crystal, space group, system, method, remark, result
tetragonal In2Ba3O5Cl2, "I4/mmm, No. 139", "(001) slab, outermost layer Cl, subsurface Ba", r2SCAN, -, surface energy 0.15 J/m2
orthorhombic NiBaO2, "Cmcm, No. 63", La_Ba, DD-RSH-CAM, -, transition level above valence band (+1/0) 1.76 eV; transition level below conduction band (+1/0) 2.80 eV
Ba2Ag2NiO2Se2, I4/mmm, "neutral Se vacancy, Se-rich", r2SCAN, -, formation energy 2.32 eV
V4MoFe, P4/mmm, "(100) surface, ending in half a plane of V2Fe over V2Mo", r2SCAN, -, surface energy 2.94 J/m2
Sb4O4(SO4)(OH)2, Pca21, "F on O's site, site 4a at 0.12 0.49 0.59, in equilibrium with the phases into which the crystal would decompose", r2SCAN with HSE06 band edges, further charges may be stable, formation energy with Fermi level at valence band top (charge +1) -1.43 eV; formation energy with Fermi level at valence band top (charge 0) 1.88 eV; formation energy with Fermi level at valence band top (charge -1) 4.65 eV
wurtzite GaN, P63mc, C on N's site next to a vacancy of N, HSE06, -, metastable transition level above valence band (+2/+1) 0.96 eV; metastable transition level below conduction band (+2/+1) 2.24 eV; metastable transition level above valence band (+1/0) 0.83 eV; metastable transition level below conduction band (+1/0) 2.37 eV
orthorhombic Au2O7Se2, "Pba2, No. 32", "H_i, in equilibrium with the phases into which the crystal would decompose", r2SCAN+rVV10 with HSE06 band edges, -, formation energy with Fermi level at valence band top (charge +1) -1.24 eV; formation energy with Fermi level at valence band top (charge 0) 0.82 eV; formation energy with Fermi level at valence band top (charge -1) 3.41 eV
triclinic Hg2BiKBr8, "P-1, No. 2", -, r2SCAN+rVV10, -, layer electron affinity 4.25 eV; layer thickness between outermost nuclei 4.02 Å; layer spacing in the crystal 6.27 Å; shortest contact between layers 3.15 Å